* Ir1 Ni3 Rh3 W1 in P-4m2, no. 115: r2SCAN cell length c 7.526 Å, density 13.79 g/cm³, avg. NN distance rNN 2.624 Å, average distance between W and its 12 nearest neighbours 2.642 Å
* O8 Si1 Sn6 in I-4m2, no. 119, Pt-for-Sn substitution, 1 in 12: r2SCAN cell length c 9.592 Å, average of the 2 shortest interatomic distances from the doping site 2.056 Å, change in average atomic volume -5.395 %
* beta-CaB2H8 in P42/m, no. 84, Y-for-Ca substitution, 1 in 4: HSE06 cell length c 4.310 Å, average of the 20 shortest interatomic distances from the doping site 2.665 Å
* Al3 Cu4 in R-3, no. 148, Zn-for-Cu substitution (next to 7 Al and 7 Cu), 12.5% Zn: PBEsol cell length c 5.163 Å, average of the 14 shortest interatomic distances from the doping site 2.769 Å, change in average atomic volume 3.028 %
* Zr6C2N in P-31m, Hf substituting for Zr, 1 in 18: r2SCAN cell length c 5.376 Å, average of the 3 shortest interatomic distances from the doping site 2.260 Å, change in average atomic volume -0.277 %
* alpha-mercury(II) sulfide, W-for-Hg substitution, 1 in 12: r2SCAN+rVV10 (remark: doubtful) cell length c 9.613 Å
* ZnGa2GeO6 in P-3m1, Se substituting for O (next to 3 Ga), 1 in 24: r2SCAN (remark: doubtful) cell length c 15.65 Å
* ordered SnGe1.5Si0.5N4 in Imm2, no. 44, C-for-Ge substitution (4-fold site), 1 in 6: r2SCAN (remark: doubtful: two programs disagree under PBEsol) cell length c 8.525 Å, average of the 4 shortest interatomic distances from the doping site 1.899 Å, change in average atomic volume 1.058 %
* NaBC in P63/mmc, Si substituting for B, 1 in 18: r2SCAN (remark: doubtful) cell length c 8.460 Å, change in average atomic volume 3.338 %
* Fe4 Ni3 Pd2 Pt1 in P4mm, no. 99, Cr-for-Fe substitution (site 4 of 4), 25% Cr: r2SCAN (remark: doubtful) cell length c 17.96 Å
* C1 Ga1 N1 Sc3 in P-3m1, no. 164: r2SCAN (remark: doubtful: the k-mesh, or the interpolation on it, may be too coarse) cell length c 19.78 Å
* O4 Sn2 Ti1 in P42/mbc, no. 135, Br-for-O substitution (next to 1 Sn and 2 Ti), 1 in 16: HSE06 cell length c 6.013 Å, average of the 3 shortest interatomic distances from the doping site 2.766 Å, change in average atomic volume 6.119 %
* cinnabar-type mercury monoxide, As-for-Hg substitution, 1 in 12: r2SCAN+rVV10 cell length c 8.818 Å, average of the 2 shortest interatomic distances from the doping site 1.760 Å, change in average atomic volume 0.159 %
* layered perovskite Sr2RuO4 in I4/mmm, Cl substituting for O (next to 2 Ru), 5% Cl: r2SCAN cell length c 12.84 Å, average of the 2 shortest interatomic distances from the doping site 2.260 Å, change in average atomic volume 4.164 %
* ordered MoS0.75Se0.25Te in P3m1, no. 156, Sb-for-Te substitution (site 1 of 4), 1 in 12: r2SCAN+rVV10 (remark: doubtful: two programs disagree under rev-vdW-DF2) cell length c 26.96 Å
* dilithium disulfide in Fmmm, no. 69: PBEsol cell length c 8.399 Å, density 1.585 g/cm³, avg. NN distance rNN 2.270 Å, average distance between Li and its 4 nearest neighbours 2.444 Å